Calculated properties

vacuum-separated HfO2 (101) slab containing 6 cation planes and constructed from the tetragonal structure (space group P42/nmc), indexed with a = 3.6 Å, b = 3.6 Å, c = 5.2 Å, no adsorbates, Sc-doped in the second cation layer, 2 Sc on Hf sites and 1 O vacancy per 45 Å² cell by LDA on r2SCAN+rVV10 geometries (remark: not checked against measurements; the doped film is only metastable) -> solution energy (taking up bixbyite Sc2O3 and giving off monoclinic HfO2) -0.078 eV per Sc, vacuum-level offset of the doped film minus that of the undoped film (dopant-side face relative to the opposite face) -0.84 eV